Computed values

Compound & Symmetry & Case & Method & Result \\
\hline
Sc$_{5}$TiRu$_{6}$ & Cmmm, #65 & neutral point defect V$_{Ru}$ (next to 6 Ru, 7 Sc and 1 Ti), simulation box of 36 atoms & HISS & density of states within about 0.4 eV of the Fermi level 0.444 states/eV per atom \\
HgHI & P1, #1 & atomically thin sheet, layer number N = 1 & LDA & ionization energy 6.26 eV \\